Simulation summary

r2SCAN run on amorphous InGaZnO4 generated with a cooling rate of 270 K/ps, In atom (neighbours O at 2.00, 2.05 and 2.15 Å; nearest metal Zn at 3.01 Å; 1.62 Å from the defect) with the most spin in its sphere at an O vacancy (charge +1; the missing O was bonded to 1 In and 3 Zn; nearest metals In at 1.6 Å, Zn at 1.9 Å, Zn at 2.3 Å, Zn at 2.4 Å and Ga at 3.6 Å) (remark: not checked against measurements; a learned potential made the glass; this method's Ga and In couplings were 30 to 70% too small in two measured radicals; the isotropic part lacks core polarization; this form is never the stable one in HSE06) finished: ¹¹⁵In hyperfine tensor average (A_xx + A_yy + A_zz)/3 = 2092 MHz, ¹¹⁵In hyperfine interaction along the principal axis of weakest coupling = 2008 MHz, intermediate-magnitude principal value of the ¹¹⁵In hyperfine tensor = 2010 MHz, ¹¹⁵In hyperfine interaction along the principal axis of strongest coupling = 2257 MHz
HSE06 run on monoclinic HfO2 in #14, hydrogen–hydrogen complex (H_{i}–H_{i}), energetically preferred configuration in each charge state (remark: the pair may not be bound; it may have changed its form; not checked against measurements) finished: ε(+2/0) − E_VBM at +2% biaxial (001) strain = 3.470 eV
transition-state theory on optB88-vdW//r2SCAN+rVV10 run on clean (111) surface of copper, reaction [CHO2]* + HfCl4 → Cl* + [CHO2]HfCl3* at a full inhibitor layer of HCOOH (bound by HCOOH → CHO2* + ½ H2; 6.7 per nm²), 10 Pa gas pressure, 1.48 nm² cell (remark: not checked against measurements; with estimated vibrations) finished: E_a(from adsorbed state, 250 °C) in the Arrhenius rate law = 0.09 eV, log10 of the forward rate constant from the adsorbed state (s⁻¹) at 250 °C = 12.3, decadic logarithm of the reverse reaction rate constant, k in s⁻¹, at 250 °C = 8.4, lg(r_f / s⁻¹) per site, reverse reaction excluded, T = 250 °C = 4.1
DD-RSH-CAM run on hexagonal GaN, iron interstitial (Fe_{i}) finished: Fe–N nearest-neighbour bond length for charge +3 = 1.94 Å, Fe–N nearest-neighbour bond length for charge +2 = 1.99 Å, Fe–N nearest-neighbour bond length for charge +1 = 2.11 Å
HSE06 run on HfZrO4 in #65, carbon at the zirconium position (CZr) (remark: the carriers may be the host's own; a charge may not be stable) finished: highest stable defect charge state = 4 e
PBE0-D3(BJ) run on gaseous WCl5(OMe) finished: shortest W-Cl bond in the coordination sphere of the central atom = 2.285 Å, longest tungsten-chlorine distance from centre to ligand = 2.321 Å, W-O bond length (central atom to ligand) = 1.814 Å, intrinsic atomic orbital (IAO) charge of the central W atom = 1.47 e, QTAIM atomic charge q(W) at the central atom = 2.73 e
r2SCAN-D4//ωB97X-D3(BJ) run on gaseous Mo(EtCp)(CO), name: carbonyl(ethylcyclopentadienyl)molybdenum finished: vertical ionization potential = 6.43 eV, IE_ad = 6.25 eV
rev-vdW-DF2//r2SCAN+rVV10 run on hydroxylated monoclinic ZrO2(-111), with 4.5 bridging OH per nm², reaction O-H* + O-Hf(NEtMe)3* → (O)2Hf(NEtMe)2* + HNEtMe (later ligand exchange; following O-H* + Hf(NEtMe)4 → O-Hf(NEtMe)3* + HNEtMe; the grafted Hf is bonded to two O of the surface), 1.33 nm² cell (remark: not checked against measurements; other bonds change too) finished: reaction energy ΔE_r to the isolated products = 1.21 eV, E_des of the gaseous product = 0.50 eV
r2SCAN + Boltzmann transport with a constant mean free path run on Y3Ge4 in Cmcm, r2SCAN structure, axes a < b < c (remark: this method missed its lab check) finished: ordinary R_H (B ∥ a, B → 0, 295 K) = 2.26 ×10⁻¹⁰ m³/C, 295 K ordinary Hall coeff. (low field, B along b, − for electrons, + for holes) = 11.4 ×10⁻¹⁰ m³/C, low-field ordinary Hall coeff. (295 K, B ∥ c, n-type negative) = 6.79 ×10⁻¹⁰ m³/C, direction-averaged initial slope dρ_H/dB of the ordinary Hall resistivity at 295 K (negative if electron-like) = 6.82 ×10⁻¹⁰ m³/C
HSE06 on r2SCAN geometries run on a-In–Ga–Zn–O with cation ratio In:Ga:Zn = 1:3:6, Zn atom (neighbours O at 1.88, 1.90 and 2.08 Å; H at 1.76 Å; nearest metal Zn at 2.69 Å; 1.76 Å from the defect) at an O vacancy holding two H (charge +1; as two H on metals; the missing O was bonded to 4 Zn; nearest metals Zn at 1.8 Å, Zn at 2.1 Å, Zn at 2.5 Å, Zn at 2.8 Å and Ga at 3.4 Å) (remark: a learned potential made the glass; the structure isn't a minimum in HSE06; the isotropic part lacks core polarization; this form is never the stable one in HSE06) finished: ⁶⁷Zn Fermi contact coupling constant = -30.4 MHz, zinc-67 principal hyperfine parameter A of smallest magnitude = -21.5 MHz, principal ⁶⁷Zn hyperfine coupling constant of intermediate magnitude = -31.1 MHz, ⁶⁷Zn hyperfine tensor eigenvalue of greatest magnitude = -38.7 MHz
HSE06 ΔSCF on r2SCAN+rVV10 geometries run on α-cristobalite SiO2(101) surface with 4.9 single silanol groups per nm², surface O atom (bonded to H and Si, and to Ru of the adsorbate; level with the adsorbate-free surface's top heavy atom) beside the adsorbed product of the step O-H* + RuCp2 → O-Ru(C5H5)* + CpH, adsorbed at a surface density of 0.61 × 10¹⁴ per cm² (remark: its lab check passed, but had no case like this; the product may have lower forms) finished: E_B(O 1s) (adsorbate-free surface E_vac = 0, calibrated to one experimental line) = 539.27 eV, O 1s CLS relative to the substrate component = 1.32 eV
r2SCAN run on amorphous In-Ga-Zn oxide (In:Ga:Zn = 4:1:1), In atom (bonded to 6 O; 3.78 Å from the defect) at interstitial H (charge +1; as a hydroxyl; nearest metals Zn at 2.5 Å, In at 2.6 Å, Ga at 2.6 Å, In at 2.7 Å and In at 3.0 Å) (remark: such values missed their lab check, which had only other elements; a learned potential made the glass) finished: QCC C_Q for In-115 = -259 MHz, quadrupole asymmetry parameter η = 0.33
PBEsol ΔSCF on r2SCAN+rVV10 geometries run on pristine ruthenium (0001) substrate, N atom (bonded to 2 C and Sn, and to Ru of the surface; one of 2 alike) of intact adsorbed Sn(NMe2)4, adsorbed at a surface density of 0.99 × 10¹⁴ per cm² (remark: not checked against measurements; partly dissociated, with a bond stretched by over 18%; at best metastable, as a reacted form is lower) finished: vacuum-referenced N 1s binding-energy shift (using the adsorbate-free surface work function) relative to N bonded to 2 C and Sn in gaseous Sn(NMe2)4 = -0.56 eV
LAK + Landauer transport run on H at the Σ3 symmetric tilt GB (coherent twin, plane (112), axis [1-10]) in bcc Mo, at interstitial sites, 8.22 atoms nm⁻² of solute (remark: the same calculation in r2SCAN missed its lab check on pure metals' clean boundaries; the functionals differ widely on the added resistance) finished: increase in resistance-area product over the clean boundary = 0.068 fΩ m², areal resistance = 0.735 fΩ m², mean probability of electron backscattering at the interface = 45.8 %, specific Landauer conductance (per unit area) = 0.6237 ×10¹⁵ S/m²
r2SCAN run on F-43m SiGe host with bismuth incorporated at 3.12% of the silicon lattice positions (7.3×10²⁰ cm⁻³), neutral dopants arranged periodically in an ordered alloy, cell fixed to the undoped r2SCAN cell (remark: not checked against measurements) finished: mean Δa/a_0 (free cell) = 0.386 %, Δa/a per unit doping concentration = 5.27 Å³, computed strain-only band gap change ΔE_g on doping = 0.018 eV
optB88-vdW//rev-vdW-DF2 run on loss of one H atom from adsorbed CH3CHCH3 to the W(110) surface, leaving CH3CCH3* and H* (remark: the same calculation in rev-vdW-DF2 missed its lab check) finished: activation barrier relative to the adsorbed reactant = 0.54 eV
r2SCAN run on amorphous In-Ga-Zn oxide (In:Ga:Zn = 1:1:2), O atom (bonded to 2 In, 1 Ga and 1 Zn; 3.09 Å from the defect) at an O vacancy holding two H (charge 0; as two H on metals; the missing O was bonded to 2 In and 2 Zn; nearest metals Zn at 2.1 Å, Zn at 2.2 Å, In at 2.2 Å, In at 2.5 Å and Zn at 3.5 Å) (remark: such values missed their lab check; a learned potential made the glass) finished: ¹⁷O quadrupolar coupling constant C_Q = 3.56 MHz, quadrupole asymmetry parameter η = 0.14
HSE06 ΔSCF on r2SCAN+rVV10 geometries run on amorphous Al2O3 with 7.2 F per nm², surface O atom (bonded to 2 Al, and to Hf of the adsorbate; 2.1 Å below the adsorbate-free surface's top heavy atom) beside intact adsorbed HfCl4, coverage 0.90 per nm² (remark: its lab check passed, but had no case like this; one small patch, and a learned potential made the glass; the surface is metastable, as it has a lower form; at best metastable, as a reacted form is lower) finished: E_B(O 1s) (adsorbate-free surface E_vac = 0, calibrated to one experimental line) = 537.53 eV, O 1s CLS relative to the substrate component = -0.19 eV
r2SCAN molecular dynamics run on Si in #227, Si PKA, E_PKA = 15.7 eV, one run, T = 0 K, 144 atoms, CN = 4 (Si), initial velocity along [0.03 -1 0.37], 43° off the PKA→bonded neighbor vector, impact parameter b = 1.2 Å to Si 4.3 Å ahead finished: excess potential energy over the defect-free crystal at t = 3.26 fs = 0.76 eV, excess potential energy over the defect-free crystal at t = 5.51 fs = 2.00 eV, excess potential energy over the defect-free crystal at t = 7.86 fs = 3.52 eV, excess potential energy over the defect-free crystal at t = 11.73 fs = 5.15 eV, excess potential energy over the defect-free crystal at t = 17.46 fs = 5.39 eV, excess potential energy over the defect-free crystal at t = 25.22 fs = 6.79 eV
r2SCAN+rVV10 + transition-state theory with a kT/h prefactor run on V_O near the GeO2/Ge(001) interface, 5.1 Å into the amorphous GeO2 from interface 2, total charge 0, reaction: Ge-Ge + H2 → Ge-H + H-Ge (remark: one path at one site in one model; may include a change elsewhere in the stack; not checked against measurements) finished: order of magnitude, log10(k/s⁻¹), of the forward rate with zero-point vibrational energy correction at 125 °C = -7.0, order of magnitude, log10(k/s⁻¹), of the forward rate with zero-point vibrational energy correction at 400 °C = 1.4, log10 of the reverse-reaction rate per second with zero-point vibrational energy correction, 125 °C = -16.8, log10 of the reverse-reaction rate per second with zero-point vibrational energy correction, 400 °C = -4.5
r2SCAN+rVV10 run on regular Si-N bond near the interface of nitrided SiO2 on the polar faces of 4H-SiC, 0.3 Å into the amorphous SiO2 from interface 1, the Si face, (0001), of 4H-SiC against nitrided SiO2, total charge 0, reaction: Si-N + H2 → Si-H + H-N (remark: one path at one site in one model; not checked against measurements) finished: initial-state energy relative to the isolated neutral site and gas-phase H2 = 0.48 eV, final-state energy relative to the isolated neutral site and gas-phase H2 = 1.24 eV
r2SCAN+rVV10 run on hydroxylated hexagonal La2O3(0001), with 10.0 OH per nm², band of the O-H stretch of OH bonded to two La (mixed with the O-H stretch of OH bonded to three La; one mode per cell), 1.2 nm² cell (remark: such values missed their lab check in r2SCAN+rVV10; one of several forms of this termination) finished: band position (harmonic approximation) = 3797 cm-1, Morse estimate of the anharmonic vibrational wave number = 3609 cm-1, harmonic frequency with H replaced by D = 2763 cm-1
CCSD(T)//ωB97X-D3(BJ) run on gaseous Ru(O)H, name: hydridooxoruthenium (remark: not checked against measurements; a ground state's spin is unsure) finished: IE_ad = 9.02 eV, EA_adiab = 1.45 eV, vertical electron detachment energy of the anion = 1.45 eV
PBEsol on HSE06 geometries run on alpha-quartz GeO2, hydrogen interstitial (H_{i}), charge 0, spin 1/2, about C1 symmetry, nucleus: H with 1 O at 0.98 Å, part of the defect, 2.82 Å from the atom with the most spin (remark: this charge is never the stable one) finished: ¹H isotropic hyperfine coupling constant = 19.0 MHz, T(¹H) (A∥ = A_iso + 2T) = 4.38 MHz, Voronoi atomic spin population ρ = 0.017 electrons
r2SCAN+rVV10 run on 6-cation-layer rutile (P42/mnm) TiO2(100) slab in vacuum, (2×2) surface cell of 54 Å², 3 HF adsorbed per side (remark: the same calculation in HSE06 missed its lab check; sensitive to the arrangement of H; the k-mesh can miss a band edge) finished: ionisation energy from the bulk band edge (mean of both faces) = 7.62 eV
HSE06 on r2SCAN geometries run on amorphous Ga2O3 (a-Ga2O3), O atom (neighbours Ga at 1.84 Å (which has 5 O), Ga at 1.87 Å (5 O), Ga at 1.90 Å (3 O); 3.86 Å from the defect) at an O vacancy holding one H (charge 0; as H on metal; the missing O was bonded to 3 Ga; nearest metals Ga at 1.8 Å, Ga at 2.0 Å, Ga at 2.2 Å, Ga at 3.2 Å and Ga at 3.3 Å) (remark: a learned potential made the glass; this form is never the stable one in HSE06) finished: spin-up minus spin-down s-electron count in the atomic PAW sphere = 0.006 electrons, spin-up minus spin-down p occupancy of the atom's PAW sphere = 0.040 electrons
HSE06 on r2SCAN geometries run on single interstitial Ga atom in a-Si3N4, E_F halfway between the valence and conduction band edges (remark: not checked against measurements; a learned potential made the glass; the guest binds to a flaw of the glass in some cells) finished: energetically favored charge state = 1 e
r2SCAN+rVV10//rev-vdW-DF2 run on reaction Rh(EtCp)(cod)* → Rh(EtCp)* + cod* on Rh(111), cod: 1,5-cyclooctadiene (remark: this method puts whole depositions too far uphill; the slab's lower magnetic state isn't used) finished: energy change of the surface reaction, each species adsorbed on its own = -1.65 eV
transition-state theory on rev-vdW-DF2//r2SCAN+rVV10 (no better than guessing on published processes) run on Si0.5Ge0.5(100)-(2×1), with one H on each dimer atom versus amorphous SiO2 with 4.1 OH per nm², initial uptake of AsH3 with no inhibitor, P_prec = 10 Pa (remark: this method missed its lab check on sticking probabilities; first steps on ideal surfaces, not a film's selectivity; one patch of a glass that a learned potential made; the limits are for a further step that takes 1 s or no time; the slab has a lower form; this approach missed its lab check on selectivity) finished: log10[r_uptake(H-terminated SiGe)/r_uptake(SiO2)] at 400 °C (lower bound) = 2.8, log10[r_uptake(H-terminated SiGe)/r_uptake(SiO2)] at 500 °C (lower bound) = 2.5, log10[r_uptake(H-terminated SiGe)/r_uptake(SiO2)] at 600 °C (lower bound) = 2.2, upper bound on the difference in log10 uptake rate at 400 °C (H-terminated SiGe minus SiO2) = 5.5, upper bound on the difference in log10 uptake rate at 500 °C (H-terminated SiGe minus SiO2) = 4.8, upper bound on the difference in log10 uptake rate at 600 °C (H-terminated SiGe minus SiO2) = 4.3
HSE06 run on oxygen interstitial defect in amorphous In-Ga-Zn oxide of metal composition In:Ga:Zn = 3:1:1, site where the defect of charge 0 relaxes into a peroxide species, one O with Zn and Ga neighbors at 1.97 and 2.04 Å, its partner with In neighbors at 2.09 and 2.19 Å (remark: a learned potential made the glass; not checked against measurements, and a related check on crystals missed; a single hole may be bound too weakly; one site in one model) finished: (0/-1) CTL below the CBM = -0.40 eV, (-1/-2) CTL below the CBM = 1.12 eV, (0/-1) CTL above the VBM = 2.58 eV, (-1/-2) CTL above the VBM = 1.06 eV
rev-vdW-DF2 run on the reaction Al(CH3)* → Al* + CH3* on Al-terminated RuAl(100) (remark: this method missed its lab check) finished: activation barrier relative to the adsorbed reactant = 0.18 eV
rev-vdW-DF2 run on the reaction Ir(C2H4)(CO)3* → Ir(CO)3* + C2H4* on Ir(111) (remark: an earlier saddle may be higher) finished: d(Ir–C) at the transition state for the bond being cleaved = 2.91 Å, abs(ν_imag) at the TS, rigid slab = 162 cm-1, net charge on the adsorbate at the saddle point (Bader partitioning) = -0.41 e, ZPE difference between transition state and initial state = -0.12 eV